Simulation summary

Formula, Symmetry, Case, Method, Remark, Result
BiInCl6, P312, -, PET-MAD-S 1.6+D3(BJ) (machine-learned potential), -, G_Hill 4.86 GPa; Young's modulus E in the Hill approximation 12.81 GPa; c11 30.39 GPa; c12 15.30 GPa; c13 1.74 GPa; c33 16.99 GPa
Mg2BaP2O8, P-3, -, hybrid DFT (HSE06), -, computed band gap 6.63 eV
Au3MgB, Amm2, -, SCAN, doubtful: it includes the strain energy of another functional's geometry, heat of formation -0.03 eV/atom
cristobalite-type PNO, I2_12_12_1, "+1.6% uniaxial strain along [100], other dimensions held", PBEsol+D3(BJ), -, energy relative to the unstrained structure 1.092 meV atom⁻¹; uniaxial stress (tension positive) 1.898 GPa